According to SevenNet-0+D3(BJ) (machine-learned potential), rhombohedral ordered Cs₀.₅K₀.₅Cl (R3̄m) (+1% biaxial (0001) strain at constant perpendicular cell length) has an energy relative to the unstrained structure of 0.703 meV atom⁻¹ and a mean in-plane stress (negative in compression) of 0.299 GPa.
At the SevenNet-0 (machine-learned potential) level, orthorhombic BaSnTi₂O₆ (Amm2) shows a lowest optical phonon frequency at Γ (imaginary shown as negative) of -43.55 cm-1.
According to PET-OMAD-S (machine-learned potential), tetragonal ordered In₀.₈Ga₀.₂Sb₀.₂As₀.₈ (I4̄m2) has a formation energy per atom of -0.17 eV atom⁻¹.
At the r²SCAN+D3(BJ) level, orthorhombic TaVO₅ (Pmn2₁) ((010)-plane biaxial strain: +1.6%) shows an energy relative to the unstrained structure of 7.146 meV atom⁻¹ and a mean in-plane stress (negative in compression) of 5.219 GPa.